We ran r2SCAN molecular dynamics on the recoil ejection of Si from the surface of dimerized Si(100) (2×1) with a single Cl chemisorbed on every dimer atom (kick along the outward normal to the Si atom, which has 4 Si-Si bonds to the surface and lies 3.15 Å below the highest atom, 1.18 nm² cell at 0 K, one trajectory after a recoil of 13.44 eV) and found that its peak pull-back force F_max(Si) is 5.66 eV/Å, its outward normal displacement of Si at peak force is 0.72 Å, its zenith angle of the direction of travel as the ejected Si clears the surface is 57 degrees, its E_kin,∥(Si) on clearing the surface is 0.57 eV, its kinetic energy E_k of the slab as the silicon atom comes free of the surface is 1.98 eV and its largest displacement of any substrate atom when the silicon atom breaks free of the surface is 1.20 Å.